DFT results

[r²SCAN] C40 vanadium disilicide: density of states within about 0.2 eV of the Fermi energy = 0.553 states/eV per atom
[WC] AlGaSb₂ [Cm], (010) surface, 11.2 Å thick layer: density of states within about 0.2 eV of the Fermi energy = 0.298 states/eV per atom